First-principles data

| Formula | Symmetry | System | Functional | Remark | Result | lab value |
|---|---|---|---|---|---|---|
| lead tin sulfide Pb4Sn3S7 | Cm, monoclinic | neutral Sn_Pb center (site 3 of 4), 42-atom cell | HSE06 hybrid DFT | - | calculated largest energy gap near the Fermi level 0.235 eV; calculated energy separation between the highest filled and lowest empty states 0.235 eV | - |
| gallium sesquitelluride | Cm, monoclinic | neutral V_Ga center, 35-atom cell | r2SCAN meta-GGA | - | calculated largest energy gap near the Fermi level 0.893 eV; calculated energy separation between the highest filled and lowest empty states 0.000 eV | undoped Ga2Te3 (sphalerite, F-43m): band gap = 1.35 eV (298 K) |
| Ag3SbS2Se2 | C2 | - | HISS+SOC | doubtful | calculated largest energy gap near the Fermi level 1.244 eV | - |
| Ag2SbBS4 | Pmn21 | neutral B-on-S antisite (site 1 of 3), 32-atom cell | r²SCAN+D3(BJ) | - | calculated largest energy gap near the Fermi level 0.428 eV; calculated energy separation between the highest filled and lowest empty states 0.319 eV | - |
| rubidium lithium chromium oxide RbLiCrO4 | P6_3, hexagonal | - | HSE06 hybrid DFT | - | calculated largest energy gap near the Fermi level 4.423 eV; calculated energy separation between the highest filled and lowest empty states 4.423 eV | - |
| bromine mononitrate | P2_12_12_1, orthorhombic | S_O center (site 2 of 3), 8.33% S | optPBE-vdW | - | calculated largest energy gap near the Fermi level 1.811 eV; calculated energy separation between the highest filled and lowest empty states 1.811 eV | - |
| indium gallium nitride In4Ga3N7 | R3m, rhombohedral | neutral V_N center (site 5 of 7), 42-atom cell | HISS | - | calculated largest energy gap near the Fermi level 1.754 eV; calculated energy separation between the highest filled and lowest empty states 0.000 eV; total spin magnetic moment of the cell 1 μ_B; maximum local spin moment 0.057 μ_B | - |
| Ba2GeP2 | P2_1/c, monoclinic | Cu_Ge center, 1 in 8 | HSE06 hybrid DFT | - | calculated largest energy gap near the Fermi level 0.862 eV; calculated energy separation between the highest filled and lowest empty states 0.000 eV | - |